Calculations on In2GaSb3 (P3m1) with PBE+D4 yield a V/N of 33.2 Å^3/atom.
With DFT-PBEsol, we obtain for Ge2SnN4 (Pm) (remark: doubtful) a directionally averaged hole effective mass (harmonic mean) of 1.877 mₑ.
Calculations on HfSnS4 (P3m1, #156) (+0.75% [1-100]/[11-20] shear strain) with r2SCAN+D3(BJ) yield an average nearest-neighbor distance of 2.546 Å, a shortest S nearest-neighbour distance of 2.534 Å and a longest S–X distance (X = first-shell neighbor) of 2.568 Å.
With AM05, we obtain for Ge3Si3N8 (Pm) (remark: doubtful: it includes the strain energy of another functional's geometry) an E_form of -0.61 eV/atom.
Calculations on Gd2AsO2 (I4/mmm) with MACE-MPA-0 (machine-learned potential) yield a second-order elastic constant C44 of 0.41 GPa and a Poisson's ratio (Voigt–Reuss–Hill average) of 0.423.
Calculations on InGaZnO4 (R3m, #160) (-1.2% isotropic strain within the (0001) plane) with DFT-PBEsol yield a lowest zone-center optical phonon frequency (negative if imaginary) of 85.09 cm^-1.
Calculations on Sc3GaN4 (Cmmm) with DFT (LDA) yield a V/N of 10.5 Å^3/atom.
With PET-OMat-S (machine-learned potential), we obtain for Te (Pm-3m, #221) a B_0 of 43 GPa. As measured, Te (P3121) has a bulk modulus of 23 GPa (298 K).
Calculations on Nb6WC2As5 (P3m1, #156) with PET-OMAD-S (machine-learned potential) yield a B_0 of 194 GPa.
With DFT-PBEsol, we obtain for ordered Hf0.2Ti0.8N (R-3m, #166) an electronic density of states near the Fermi level (within about 0.2 eV) of 0.400 states/eV per atom.
Calculations on Pb2HfZrO6 (R3m, #160) with DFT-PBE yield a lowest zone-center optical phonon frequency (negative if imaginary) of -63.93 cm^-1.
Calculations on Sr3HfSn2O9 (P4/mmm, #123) with DFT-r2SCAN (remark: doubtful) yield a directionally averaged hole effective mass (harmonic mean) of 1.681 mₑ.